DFT results

According to transition-state theory on PBEsol with r2SCAN+rVV10's prefactor, one Mn adatom on strained Au(111) (ε_xx = ε_yy = +3%) (remark: not checked against measurements) has a rate constant k_hop(25 °C) per path, easiest direction of 1.4e+11 s⁻¹.

According to transition-state theory on RPBE with r2SCAN+rVV10's prefactor, an isolated Co adatom on Ta(110) with 25% Mg in the top layer (remark: not checked against measurements; functionals disagree on its spin; the added element's arrangement is assumed) has a rate constant k_hop(25 °C) per path, easiest direction of 5.7e-12 s⁻¹, a rate constant k_hop(100 °C) per path, easiest direction of 3.7e-07 s⁻¹, a rate constant k_hop(250 °C) per path, easiest direction of 0.12 s⁻¹ and a rate constant k_hop(400 °C) per path, easiest direction of 130 s⁻¹.

At the transition-state theory on rev-vdW-DF2 level, one Ge atom adsorbed on θ-TaN(0001) with NH occupying every site of the next N layer (remark: the same calculation in r2SCAN+rVV10 missed its lab check on barriers; an idealized termination) shows a rate constant k_hop(25 °C) per path, easiest direction of 200000 s⁻¹, a rate constant k_hop(100 °C) per path, easiest direction of 6e+06 s⁻¹, a rate constant k_hop(250 °C) per path, easiest direction of 2.9e+08 s⁻¹ and a rate constant k_hop(400 °C) per path, easiest direction of 2.5e+09 s⁻¹.

According to transition-state theory on RPBE with r2SCAN+rVV10's prefactor, a Mg adatom on Cu(111) (remark: the same calculation in r2SCAN+rVV10 missed its lab check on barriers; only a scale, as the barrier is under 3 kT) has a rate constant k_hop(25 °C) per path, easiest direction of 8.7e+11 s⁻¹, a rate constant k_hop(100 °C) per path, easiest direction of 1e+12 s⁻¹, a rate constant k_hop(250 °C) per path, easiest direction of 1.2e+12 s⁻¹ and a rate constant k_hop(400 °C) per path, easiest direction of 1.4e+12 s⁻¹.

At the transition-state theory on r2SCAN+rVV10 level, a single Mn adatom on monolayer h-BN under 1.5% of biaxial tension (remark: this method missed its lab check on barriers; a barrier under about 0.01 eV isn't resolved; the search for paths was incomplete; a saddle lies slightly off the traced path; the prefactor is assumed, and may be tenfold off; only a scale, as the barrier is under 3 kT) shows a rate constant k_hop(25 °C) per path, easiest direction of 6e+12 s⁻¹, a rate constant k_hop(100 °C) per path, easiest direction of 7.5e+12 s⁻¹, a rate constant k_hop(250 °C) per path, easiest direction of 1.1e+13 s⁻¹ and a rate constant k_hop(400 °C) per path, easiest direction of 1.4e+13 s⁻¹.

According to transition-state theory on r2SCAN+rVV10, an isolated W adatom on Al(111) with 25% Mg in the top layer (remark: not checked against measurements; the adatom is metastable, as it's lower once it enters or rearranges the surface; functionals disagree on its spin; the added element's arrangement is assumed; the prefactor is assumed, and may be tenfold off) has a rate constant k_hop(25 °C) per path, easiest direction of 2000 s⁻¹, a rate constant k_hop(100 °C) per path, easiest direction of 200000 s⁻¹, a rate constant k_hop(250 °C) per path, easiest direction of 4.2e+07 s⁻¹ and a rate constant k_hop(400 °C) per path, easiest direction of 8.7e+08 s⁻¹.

According to transition-state theory on rev-vdW-DF2 with r2SCAN+rVV10's prefactor, a single Cr adatom on clean TaC(100) (remark: the same calculation in r2SCAN+rVV10 missed its lab check on barriers) has a rate constant k_hop(25 °C) per path, easiest direction of 4.9e+06 s⁻¹, a rate constant k_hop(100 °C) per path, easiest direction of 6e+07 s⁻¹, a rate constant k_hop(250 °C) per path, easiest direction of 1e+09 s⁻¹ and a rate constant k_hop(400 °C) per path, easiest direction of 5.1e+09 s⁻¹.

At the transition-state theory on r2SCAN+rVV10 level, an In adatom on Mg(0001) (remark: this method missed its lab check on barriers; only a scale, as the barrier is under 3 kT) shows a rate constant k_hop(25 °C) per path, easiest direction of 3.9e+11 s⁻¹, a rate constant k_hop(100 °C) per path, easiest direction of 4.5e+11 s⁻¹, a rate constant k_hop(250 °C) per path, easiest direction of 5.2e+11 s⁻¹ and a rate constant k_hop(400 °C) per path, easiest direction of 5.7e+11 s⁻¹.

According to transition-state theory on PBEsol, isolated Ag(ads) on biaxially strained Rh(111) (ε = −3%, compressive) (remark: not checked against measurements; only a scale, as the barrier is under 3 kT) has a rate constant k_hop(100 °C) per path, easiest direction of 1.1e+11 s⁻¹, a rate constant k_hop(250 °C) per path, easiest direction of 2.2e+11 s⁻¹ and a rate constant k_hop(400 °C) per path, easiest direction of 3.3e+11 s⁻¹.

At the transition-state theory on RPBE with r2SCAN+rVV10's prefactor level, a single Cu adatom on Os(0001) (remark: the same calculation in r2SCAN+rVV10 missed its lab check on barriers) shows a rate constant k_hop(25 °C) per path, easiest direction of 1.3e+10 s⁻¹ and a rate constant k_hop(100 °C) per path, easiest direction of 3.7e+10 s⁻¹.

According to transition-state theory on PBEsol with r2SCAN+rVV10's prefactor, a N adatom on Nb(110) (remark: the same calculation in r2SCAN+rVV10 missed its lab check on barriers) has a rate constant k_hop(25 °C) per path, easiest direction of 1.1e-09 s⁻¹, a rate constant k_hop(100 °C) per path, easiest direction of 2.6e-05 s⁻¹, a rate constant k_hop(250 °C) per path, easiest direction of 2.6 s⁻¹ and a rate constant k_hop(400 °C) per path, easiest direction of 1600 s⁻¹.

According to transition-state theory on PBEsol with r2SCAN+rVV10's prefactor, a Fe adatom on W(100) (remark: the same calculation in r2SCAN+rVV10 missed its lab check on barriers) has a rate constant k_hop(25 °C) per path, easiest direction of 1.1e-09 s⁻¹, a rate constant k_hop(100 °C) per path, easiest direction of 2.5e-05 s⁻¹, a rate constant k_hop(250 °C) per path, easiest direction of 2.3 s⁻¹ and a rate constant k_hop(400 °C) per path, easiest direction of 1300 s⁻¹.